* HfZrGe₂O₈ (I4̄m2, #119), under biaxial strain of -4.5% in the (001) plane, other dimensions fixed: PBEsol strain energy 79.02 meV/atom, ⟨σ_∥⟩ (tension positive) -26.60 GPa
* GaB2N3 (Imm2), +1.6% biaxial strain in the (001) plane: PBEsol strain energy 6.424 meV/atom, ⟨σ_∥⟩ (tension positive) 8.762 GPa
* YSc₂InN₄ (yttrium scandium indium nitride) (I4̄m2, #119), ε_biax = -0.75% in the (001) plane: PET-OMAD-S+D3(BJ) (machine-learned potential) strain energy 1.676 meV/atom, ⟨σ_∥⟩ (tension positive) -3.028 GPa
* NaNbO3 (R3m), +0.75% biaxial strain in the (0001) plane: PW91 strain energy 1.190 meV/atom, ⟨σ_∥⟩ (tension positive) 1.965 GPa
* TaWN₂ (tantalum tungsten nitride) (Pmm2, #25), ε_biax = +2% in the (010) plane: PET-OMat-S (machine-learned potential) strain energy 17.82 meV/atom, ⟨σ_∥⟩ (tension positive) 12.76 GPa
* CdMnCl₄ (cadmium manganese chloride), isolated sheet, in-plane ε_xx = ε_yy = +2.4%: MACE-MPA-0 (machine-learned potential) strain energy 6.307 meV/atom, mean in-plane stress (σ_xx + σ_yy)/2 (negative in compression) 0.933 N/m
* BeLa₃PS₄ (P4̄3m, #215), ε_biax = +2.4% in the (111) plane: PBEsol strain energy 10.32 meV/atom, ⟨σ_∥⟩ (tension positive) 2.760 GPa
* ordered In₀.₂₅Ga₀.₇₅N (P3m1, #156), uniaxially strained by -3% along [0001]: GFN1-xTB (tight binding) strain energy 6.544 meV/atom, stress along the uniaxial loading direction (positive for tension) -4.973 GPa
* Mo2S3Se, sheet, +0.5% biaxial strain in its plane: Stillinger-Weber (force field) strain energy 0.583 meV/atom, mean in-plane stress (σ_xx + σ_yy)/2 (negative in compression) 0.635 N/m
* Sb4SeTe5 (R-3m), -2.25% biaxial strain in the (001) plane, other dimensions held: PBE+D3(BJ) strain energy 10.74 meV/atom, ⟨σ_∥⟩ (tension positive) -2.535 GPa
* B2O3 (R-3c), +3% biaxial strain in the (0001) plane: r2SCAN+rVV10 strain energy 17.37 meV/atom, ⟨σ_∥⟩ (tension positive) 9.645 GPa
* AlBN₂ (P3m1, #156), ε_biax = -3.6% in the (0001) plane: LDA strain energy 42.80 meV/atom, ⟨σ_∥⟩ (tension positive) -25.48 GPa
* ordered WS₀.₅Se₁.₅ (P6̄m2, #187), uniaxially strained by -3% along [112̄0]: GFN1-xTB (tight binding) strain energy 10.47 meV/atom, stress along the uniaxial loading direction (positive for tension) -6.365 GPa
* ordered In₀.₅Ga₁.₅O₃ (Cm, #8), under biaxial strain of -2.4% in the (100) plane, other dimensions fixed: GFN1-xTB (tight binding) strain energy 8.628 meV/atom, ⟨σ_∥⟩ (tension positive) -4.819 GPa
* In₅P₂As₂Sb (Imm2, #44), ε_biax = -3% in the (001) plane: PBE strain energy 12.54 meV/atom, ⟨σ_∥⟩ (tension positive) -2.335 GPa
* Ga2TeSe (P63mc), +3% biaxial strain in the (0001) plane, other dimensions held: PET-MAD-S 1.6+D3(BJ) (machine-learned potential) strain energy 14.86 meV/atom, ⟨σ_∥⟩ (tension positive) 2.759 GPa